Computed values

At the HSEsol level, Li2CdSiSe4 (space group I-42m) shows a V/N of 23.2 Å^3/atom. At the DFT (r2SCAN) level, orthorhombic tungsten trioxide (space group Pbcn) (remark: doubtful: two programs disagree under PBEsol) shows a computed band gap of 1.90 eV. In the lab, WO3 (monoclinic) shows a band gap of 2.6 eV (approximate value).